shorted MIM capacitor with a wurtzite AlN(0001) layer and SrMoO₃(001) electrodes (SrO termination), 8 cation planes thick, cubic perovskite SrMoO3 strained to fit the film, single domain by r²SCAN+rVV10 (remark: not checked against measurements; an electrode reconstructed; an interface reacted) -> bulk-normalized out-of-plane polarization at the film's midplane 91 %
a shorted capacitor of tetragonal (P4mm) BaTiO3 (001) between Al(001) electrodes, 17 cation planes thick, ending in BaO, fcc Al strained to fit the film, abrupt single-domain model by r²SCAN+rVV10 (remark: not checked against measurements; an electrode reconstructed; carriers spilled into the film in r2SCAN+rVV10, so barriers and fields reflect a pinned band edge, not the interface) -> bulk-normalized out-of-plane polarization at the film's midplane 26 %
a shorted capacitor of tetragonal (P4mm) KNbO3 (001) between Ni-ended NiAl(001) electrodes, 17 cation planes thick, ending in KO, CsCl-type NiAl strained to fit the film, abrupt single-domain model by r²SCAN+rVV10 (remark: not checked against measurements; a band edge is near the Fermi level in r2SCAN+rVV10, so carriers may spill into the film) -> bulk-normalized out-of-plane polarization at the film's midplane 68 %
shorted SrRuO₃(001)/PbTiO₃(001)/SrRuO₃(001) MFM stack (tetragonal P4mm ferroelectric, SrO electrode termination), thickness 17 cation planes, terminated by TiO₂, in-plane biaxial strain -1%, SrRuO₃ in the cubic perovskite structure strained to match the ferroelectric, abrupt junctions, single-domain state by r²SCAN+rVV10 (remark: not checked against measurements; carriers spilled into the film in r2SCAN+rVV10, so barriers and fields reflect a pinned band edge, not the interface) -> bulk-normalized out-of-plane polarization at the film's midplane 55 %